Formula; Symmetry; System; Functional; Result
CaLaGdCu6; P63/mmc, No. 194; -; HSE06 hybrid DFT; net magnetization 0.85 μ_B/atom
1T-VSe2; -; at 1.5 GPa; rVV10; "near-Fermi-level density of states (DOS, window half-width ≈ 0.2 eV) 0.546 states/eV per atom; mean carrier speed at the Fermi energy 3.060 10⁵ m/s; spin polarization ratio near the Fermi energy 1.41 %; highest spin magnetic moment among all atomic sites 0.761 μB"
Al7PSb6; I-4m2, No. 119; -; MS0; ΔHf -0.30 eV per atom
EuHCl; P4/nmm, No. 129; -; MVS; calculated electronic band gap 0.58 eV
Mg3PdAu5Zn3; Imm2; -; r2SCAN meta-GGA; average volume per atom 16.1 Å^3/atom
Sr2ZrO2S2; I4/mmm, No. 139; -; SevenNet-0 (machine-learned potential); bulk modulus K 91 GPa
MoIrSi; Pnma, No. 62; -; DFT (PBEsol); ΔHf -0.56 eV per atom
Ta2W3N5; Amm2, No. 38; at 10 GPa; DFT (PBEsol); near-Fermi-level density of states (DOS, window half-width ≈ 0.2 eV) 0.365 states/eV per atom
Sc4NiPt2Cu; R-3m, No. 166; -; PET-OMat-S (machine-learned potential); ΔHf -0.84 eV per atom
C5H13N3O3; P-1, No. 2; +2% isotropic strain within the (001) plane; r²SCAN+rVV10; "E_strained − E_unstrained 0.867 meV/atom; direction-averaged in-plane stress σip (positive for tension) 0.809 GPa"
TaNbNi2Si2; Pmn21, No. 31; at 12 GPa; vdW-DF-cx; calculated electronic band gap 0.00 eV
C10H5F5Fe; P21/m, No. 11; at 1 GPa; r²SCAN-L; calculated electronic band gap 2.86 eV
TiAl2; Cmcm, No. 63; -; HSE06 hybrid DFT; near-Fermi-level density of states (DOS, window half-width ≈ 0.2 eV) 0.444 states/eV per atom
ordered CaS0.8Se0.2; C2/m, No. 12; +1.5% [001]/[010] shear strain; HSE06 hybrid DFT; "calculated direct gap Eg,dir 3.747 eV; E_strained − E_unstrained 0.775 meV/atom; shear component of the stress tensor 0.692 GPa"
C28H16N2; C2/c, No. 15; -; rVV10; calculated direct gap Eg,dir 1.515 eV
ScTaMoIr; F-43m, No. 216; -; WC; "near-Fermi-level density of states (DOS, window half-width ≈ 0.2 eV) 0.955 states/eV per atom; mean carrier speed at the Fermi energy 3.317 10⁵ m/s"